{"formula": "amorphous Si3N4 with surface densities of 4.3 NH2 and 4.3 NH per nm²", "case": "reaction Mo(CO)6 → Mo(CO)5* + CO at a full inhibitor layer of 1,2,4-triazole (bound by triazole + NH2* → C2H2N3* + NH3; 3.4 per nm²), 1.16 nm² cell", "xc": "r2SCAN+rVV10", "remark": "one patch of a glass that a learned potential made; the slab has a lower form", "reacting Mo–N bond distance at the saddle point [angstrom]": 3.04, "reacting Mo–C bond distance at the saddle point [angstrom]": 3.47}
{"formula": "clean (110) facet of W", "case": "reaction Mo(NtBu)2(NMe2)2 → Mo(NtBu)2(NMe2)* + NMe2* (Mo(NtBu)2(NMe2)2 = bis(tert-butylimido)bis(dimethylamido)molybdenum) at a full inhibitor layer of 3-hexyne (bound by hexyne → C6H9* + ½ H2; 3.4 per nm²), less one molecule per cell,, 1.48 nm² cell", "xc": "r2SCAN+rVV10", "remark": "the inhibitors move aside, over an unknown barrier", "reacting Mo–N bond distance at the saddle point [angstrom]": 2.98, "reacting N–W bond distance at the saddle point [angstrom]": 3.35}